DFT results

* Pt₃Ti₂ (C2/m, no. 12): EAM (force field) incompressibility 192 GPa
* Zn2Si2SbAs3 (C2): B1WC theoretical band gap Eg 1.42 eV
* GaRu₃ (I4/mmm, no. 139): DFT (LDA) atomic volume 13.2 Å³ per atom
* GeSn₃Zr₈ (P422, no. 89): PET-OMat-S (machine-learned potential) (remark: without LO-TO splitting) highest optical phonon frequency at Γ 248 1/cm
* CdMnTe₂ (Pmm2, no. 25): HISS (remark: not the ground state) net magnetization 1.25 μ_B/atom
* DyP₂Ru₂ (I4/mmm, no. 139): hybrid DFT (HSE06) net magnetization 1.00 μ_B/atom
* Ga₃MoSc₂ (R-3m, no. 166): PBEsol+DMFT maximum dynamically screened moment of a d shell in the paramagnetic state 0.187 μB, largest equal-time local magnetic moment of any d shell 1.787 μB, quasi-particle mass in units of the bare band mass 1.054
* CoNiSi₂ (P4mm, no. 99): hybrid DFT (HSE06) near-Fermi-level density of states (DOS, window half-width ≈ 0.2 eV) 0.263 states/eV per atom, mean carrier speed at the Fermi energy 5.914 10⁵ m/s
* LaLiSTe (R-3m, no. 166): PET-OMat-S (machine-learned potential) (remark: without LO-TO splitting) highest optical phonon frequency at Γ 301 1/cm
* cesium bromodichloride (R-3m, no. 166): PBE0 theoretical minimum vertical band gap 4.823 eV
* AlBaGa₂Si (I4mm, no. 107): DFT (r2SCAN) near-Fermi-level density of states (DOS, window half-width ≈ 0.4 eV) 0.253 states/eV per atom, largest normal-mode wavenumber at the simulation cell's Brillouin-zone center 350.6 1/cm, enthalpy of mixing ΔH_mix from the I4mm end members BaGa₃Si and BaAl₃Si 0.315 meV/atom
* CuGaIrPd (F-43m, no. 216): MS0 near-Fermi-level density of states (DOS, window half-width ≈ 0.2 eV) 0.363 states/eV per atom, mean carrier speed at the Fermi energy 5.571 10⁵ m/s
* Au₂CaS₃SnTe (Cm, no. 8): r²SCAN+SOC CBM effective mass 0.35 m₀
* Cl₆LiRbSn (P312, no. 149): DFT-PBEsol lowest optical phonon frequency at Γ (imaginary shown as negative) 45.61 1/cm
* RuSi₂YZn (I-4m2, no. 119): DFT-PBEsol ρλ figure of merit for basal-plane transport 15.09 10⁻¹⁶ Ω m², ρλ along the c-axis 10.66 10⁻¹⁶ Ω m², Hill-averaged Poisson ratio 0.315, polycrystalline P-wave velocity 5.814 km s⁻¹, vt (polycrystal) 3.024 km s⁻¹, Debye temperature (elastic) 399.0 K
* H₄KNaRb₂ (Cmmm, no. 65): PET-OMAD-S (machine-learned potential) incompressibility 14 GPa